First-principles data

## monoclinic BiSb3Se3Te3 [#8], freestanding sheet, 2 monolayers
HSE06@PBE results
remark: doubtful
valence band maximum below the vacuum level: 5.35 eV

## monoclinic magnesium zinc oxide (Mg3ZnO4) [#12], (010)-oriented surface, t_film = 6.0 Å
DFT (PBEsol) results
valence band maximum below the vacuum level: 4.82 eV

## beta-germanium(IV) nitride, (0001)-oriented surface, t_film = 7.7 Å
DFT (PBE) results
valence band maximum below the vacuum level: 5.92 eV

## SrCaSi [Pnma], (010) surface, 9.8 Å film
DFT (PBE) results
valence band maximum below the vacuum level: 2.01 eV